Si(100)-(2×1):H with one H on each dimer atom, etch step (*Si)2(*SiH)SiF + H2O2(g) → (*Si)2SiF(OH) + *SiH(OH) (H2O2 breaking the Si-Si dimer bond), 1.18 nm² cell by HSE06-D3(BJ)//r2SCAN+rVV10 (remark: not checked against measurements) => E_ads before reaction (negative = bound) -0.27 eV, energy of reaction at the most stable site found, referenced to the separated reactants -5.42 eV
α-cristobalite SiO2(101) with 4.9 single silanols per nm², reaction O-WCl4* + H2O → O-WCl3(OH)* + HCl (co-reactant's ligand exchange; following O-H* + WCl5 → O-WCl4* + HCl; the grafted W is bonded to one O and one OH of the surface), 1.63 nm² cell by HSE06-D3(BJ)//r2SCAN+rVV10 with a ωB97M-V cluster correction (remark: not checked against measurements) => E_ads before reaction (negative = bound) -1.32 eV, E(separated products) − E(separated reactants) 0.12 eV, E(adsorbed products) − E(separated reactants), before desorption -0.21 eV, energy of desorption of the gaseous product 0.33 eV